Calculated properties

crystal, space group, case, theory, remark, result
PuO2, Fm-3m, "neutral O vacancy, 24-atom cell", r2SCAN, -, M_tot per cell 34 μ_B; max. atomic spin moment m_s 4.385 μ_B
NbGa2PO8, "P-4, No. 81", -, SG4, doubtful, harmonic mean of the directional hole effective masses 6.460 m_e
Fe3MnNb4, "Im-3m, No. 229", -, BLYP, -, computed band gap 0.00 eV
GaCu4Ge, "C2/m, No. 12", "neutral Ga-on-Cu antisite (GaCu) (next to 7 Cu, 4 Ga and 1 Ge), 24-site supercell", r²SCAN+D3(BJ)-ATM+SOC, -, N(E) within ~0.4 eV of E_F 0.214 states/eV per atom
CuSrAs(11-20) slab, "P-6m2, No. 187", thickness t = 8.3 Å, vdW-DF2, doubtful: it includes the strain energy of another functional's geometry, surface energy 0.74 J m⁻²
CuF3, "P6_322, No. 182", "neutral O interstitial defect (O_i), 24-site supercell", r²SCAN+D3(BJ)-ATM, -, max. atomic spin moment m_s 1.130 μ_B
TaPd, P4/nmm, "Ga substituting for Ta, 1 in 16", MACE-MPA-0 (machine-learned potential), -, substitution energy E_sub 0.11 eV
Zr3Ti5Au2Ag2, Imm2, -, PET-OMat-S (machine-learned potential), -, polycrystalline shear modulus in the Voigt-Reuss-Hill approximation 41.62 GPa; Hill Young's modulus E_H 110.8 GPa; maximum phonon frequency at Γ (simulation cell) 264.7 cm^-1; mixing enthalpy with respect to P4/mmm Zr4AuAg and P4/mmm Ti4AuAg 27.43 meV/atom; ν_VRH 0.331; polycrystalline P-wave velocity 4.474 km s⁻¹
SrNiF4, -, "(010) film, about 7 Å thick (on the ordered crystal's own axes)", HSE12s, not the ground state, max. atomic spin moment m_s 1.824 μ_B
Cs3K3H4F2, C2, -, DSH, -, computed band gap 5.97 eV
InNaFr2F6(110) slab, "Fm-3m, No. 225", thickness t = 12.7 Å, r²SCAN+SOC, doubtful: it includes the strain energy of another functional's geometry, surface energy 0.37 J m⁻²
In4Se3S, Pm, "sheet, 2 layers", HSE06+D3, -, cleavage energy E_cl 0.19 J m⁻²